Calculated properties

| Compound | Space group | System | Theory | Total magnetic moment per atom [μB/atom] |
|---|---|---|---|---|
| VHfO4 | Pmc21, orthorhombic | - | GGA-PBEsol | 0.17 |
| FeCo(001) surface | Imma, orthorhombic | d_slab = 7.9 Å | r²SCAN | 2.32 |